Simulation summary

Calculations on hexagonal PdLaAs (space group P6$_3$/mmc, no. 194) (DFT-r2SCAN optimised crystal structure) with LAK (remark: its Fermi surface is small, so slight doping could change this greatly) yield a ballistic conductance per area (across the (0001) plane) of 0.0201 ×10¹⁵ S/m², a ballistic conductance per area (across the (10-10) plane) of 0.0498 ×10¹⁵ S/m², a ballistic conductance per area (across the (11-20) plane) of 0.0496 ×10¹⁵ S/m² and a ballistic conductance per area (across the (10-11) plane) of 0.0462 ×10¹⁵ S/m².